Computed values

K3Er2YS6 (space group C2/m) was studied in r2SCAN+rVV10, where its minimum erbium–sulfur bond distance d_min equals 2.73 Å, its minimum yttrium–sulfur bond distance d_min equals 2.75 Å and its minimum potassium–sulfur bond distance d_min equals 3.14 Å.
Within r2SCAN+U+rVV10, CsI₈Pb₂V (space group P1̄) is found to have a minimum vanadium–iodine bond distance d_min of 2.78 Å, a minimum lead–iodine bond distance d_min of 3.07 Å and a minimum cesium–iodine bond distance d_min of 3.80 Å.
CaF₆KMo (space group P3̄1c) was studied in r2SCAN+U, where its minimum molybdenum–fluorine bond distance d_min equals 2.07 Å, its minimum calcium–fluorine bond distance d_min equals 2.27 Å and its minimum potassium–fluorine bond distance d_min equals 2.65 Å.
Within DFT (r2SCAN), Hf5MnCo6 (space group Immm) is found to have a minimum hafnium–cobalt bond distance d_min of 2.65 Å and a minimum manganese–cobalt bond distance d_min of 2.72 Å.
Within DFT (r2SCAN), MgNi₈Sc₃ (space group R3m) is found to have a nearest-neighbour Ni–Ni distance of 2.39 Å, a minimum scandium–nickel bond distance d_min of 2.77 Å and a minimum magnesium–nickel bond distance d_min of 2.81 Å.
HIPaSe (space group R3m) was studied in r2SCAN+rVV10, where its minimum protactinium–hydrogen bond distance d_min equals 2.31 Å, its minimum protactinium–selenium bond distance d_min equals 2.86 Å and its minimum hydrogen–iodine bond distance d_min equals 3.09 Å.
Within r2SCAN+rVV10, NaSc₅Te₈ (space group C2/m) is found to have a minimum scandium–tellurium bond distance d_min of 2.83 Å and a minimum sodium–tellurium bond distance d_min of 3.64 Å.
ZnGa3ON3 (space group P1) was studied in DFT (r2SCAN), where its minimum gallium–nitrogen bond distance d_min equals 1.87 Å, its minimum gallium–oxygen bond distance d_min equals 1.91 Å and its minimum zinc–nitrogen bond distance d_min equals 1.93 Å.
Ag₂BaS₄V (space group I222) was studied in DFT (r2SCAN), where its minimum vanadium–sulfur bond distance d_min equals 2.23 Å, its minimum silver–sulfur bond distance d_min equals 2.47 Å and its minimum barium–sulfur bond distance d_min equals 3.29 Å.
Within DFT (r2SCAN), Ac₂O₆Ru (space group P2₁/c) is found to have a minimum ruthenium–oxygen bond distance d_min of 1.89 Å and a minimum actinium–oxygen bond distance d_min of 2.49 Å.
FrI₄Rb₃ (space group Cmmm) was studied in r2SCAN+rVV10, where its minimum rubidium–iodine bond distance d_min equals 3.62 Å and its minimum francium–iodine bond distance d_min equals 3.83 Å.
Within DFT (r2SCAN), CeNiGe2 (space group Cmcm) is found to have a minimum nickel–germanium bond distance d_min of 2.32 Å and a minimum cerium–germanium bond distance d_min of 3.14 Å.
Within DFT (r2SCAN), Au₅Ba₇ (space group C2/m) is found to have a minimum barium–gold bond distance d_min of 3.26 Å.
Within DFT (r2SCAN), GdInMg (space group P6̄2m) is found to have a minimum magnesium–indium bond distance d_min of 2.94 Å and a minimum gadolinium–indium bond distance d_min of 3.25 Å.
O₆SbTlW (space group Ima2) was studied in DFT (r2SCAN), where its minimum tungsten–oxygen bond distance d_min equals 1.76 Å, its minimum antimony–oxygen bond distance d_min equals 1.96 Å and its minimum thallium–oxygen bond distance d_min equals 2.79 Å.
Within DFT (r2SCAN), InOY₃ (space group C2/c) is found to have a minimum yttrium–oxygen bond distance d_min of 2.23 Å and a minimum yttrium–indium bond distance d_min of 3.21 Å.